Computed values

Formula & System & Method & Remark & O 1s binding energy shift in the initial-state approximation, relative to the O mean in the pristine film [eV] & Initial-state O 1s core-level shift (CLS) from the same atom's binding energy in the pristine structure [eV] \\
\hline
amorphous form of InGaZnO₄ & O atom (bonded to 1 In and 2 Ga; 3.12 Å from the defect) at an O vacancy holding one H (charge -1; as H on metal; the missing O was bonded to 1 In, 1 Ga and 2 Zn; nearest metals Ga at 2.0 Å, In at 2.1 Å, Zn at 2.3 Å, Zn at 2.4 Å and In at 3.6 Å) & r2SCAN & not checked against measurements; a learned potential made the glass; it may ionize in a larger cell; metals trap two of the electrons, and in HSE06 such forms are almost never as stable as charge +1; without the cell's charged background, about 0.2 eV higher per unit of positive charge; with the core hole its sign may differ & 0.16 & 0.07 \\